We ran r²SCAN+rVV10 shifted to the HSE06 gap on Cs₆SF₄ [Cmcm, #63] and found that its direct absorption edge (α = 1 μm⁻¹) is 3.58 eV, its computed optical absorption onset relative to Eg is 0.39 eV, its direct absorption edge (α = 10 μm⁻¹) is 4.03 eV, its direct absorption coefficient at 589 nm is 0.00 per μm and its maximum theoretical PV efficiency for a 0.5-micrometer-thick absorber (direct absorption only) is 1.5 %.

When Fe5Sn [Cmmm] is calculated with r²SCAN, the CIE 1976 lightness is 79, the CIE 1976 a* coordinate is 2, the CIE 1976 b* coordinate is 4 and the chroma in the CIE L*a*b* colour space is 4.

When Ti₃SIBr₆ [P3m1, #156] is calculated with HSE, the computed energy gap is 1.9 eV.

When CsTl2NbS4 [I-42m] is calculated with r²SCAN+rVV10, the me* is 1.60 m_0.

When Tl3Sc2UTe6 [C2/m] is calculated with r²SCAN+rVV10, the mean Bader charge on thallium atoms is 0.49 e, the mean Bader charge on scandium atoms is 1.69 e, the mean Bader charge on uranium atoms is 1.69 e and the mean Bader charge on tellurium atoms is -1.09 e.

When Y₄Pd₂O [P2₁/m, #11] is calculated with r²SCAN, the N(EF) is 0.76 per eV per atom.

We ran r²SCAN on RbBe₂AlF₈ [R3̄m, #166] and found that its electron density-of-states effective mass is 0.62 m_0, its conduction-band effective DOS at 300 K is 1.2e+19 cm⁻³, its splitting between the lowest and second-lowest conduction bands is 2.34 eV, its hole eff. mass is 8.6 m_0, its valence band DOS mass is 12 m_0 and its effective density of states at the valence band edge at 300 K is 1e+21 cm⁻³.

When Ca6Mg5Zn [Cmmm] is calculated with r²SCAN, the shear modulus of elasticity is 16.7 GPa, the tensile modulus is 41.7 GPa, the Poisson's coefficient ν is 0.25, the calculated density is 1.96 g/cm³, the bulk modulus −V(∂P/∂V) is 27.4 GPa and the universal anisotropic index is 2.5.

When Mg2NiIn8 [P4/mmm] is calculated with r²SCAN, the CIE 1976 lightness is 93, the CIE 1976 a* coordinate is 0.00, the CIE 1976 b* coordinate is 0.00 and the chroma in the CIE L*a*b* colour space is 1.

We ran r²SCAN on Ba₂Zn₆GaAl [C2/m, #12] and found that its ε2^inter(3 eV) is 12 and its ε2^inter(5 eV) is 4.3.

We ran r²SCAN on RbLiSiH₆ [P312, #149] and found that its main component Vzz of the EFG tensor at Rb is -6.67 ×10²¹ V/m², its Rb quadrupolar asymmetry parameter ηQ is 0.00, its size of the Rb NMR quadrupolar coupling CQ is 21.5 MHz, its Rb NQR frequency ν_NQR (highest line) is 10.8 MHz, its main component Vzz of the EFG tensor at Li is 0.043 ×10²¹ V/m² and its Li quadrupolar asymmetry parameter ηQ is 0.00.

When YTi2Pt2 [I4/mmm] is calculated with r²SCAN, the N(EF) is 0.76 per eV per atom.

We ran r²SCAN+rVV10 on Li₂AgSbSe₄ [I4̄, #82] and found that its energy separation between the two highest valence bands is 0.00 eV.

We ran r²SCAN on CuAuAl₂ [Pmm2, #25] and found that its N(EF) is 0.25 per eV per atom.

We ran r²SCAN on V₂CoIr₂CuAl₂ [P4̄m2, #115] and found that its N_3d(EF) of V in states/(eV·V atom) is 0.68, its N_3d(EF) of Co in states/(eV·Co atom) is 0.21, its N_5d(EF) of Ir in states/(eV·Ir atom) is 0.11, its N_3d(EF) of Cu in states/(eV·Cu atom) is 0.14 and its N_3p(EF) of Al in states/(eV·Al atom) is 0.089.

We ran r²SCAN on TaMnGa [Imma, #74] and found that its average QTAIM atomic volume of Ta is 17.1 Å^3, its average QTAIM atomic volume of Mn is 12.9 Å^3 and its average QTAIM atomic volume of Ga is 14.7 Å^3.